VASP (PBEsol, Makov-Payne) predicts that fourfold-coordinated vacancy adjacent to Si in a 5 nm HfO₂ film on 3.5 nm of SiO₂ has a memory window ΔV_th of 3.93 V, a log₁₀(t_ret/s) of 10.2 and a log₁₀(t_erase/s) of 0.738.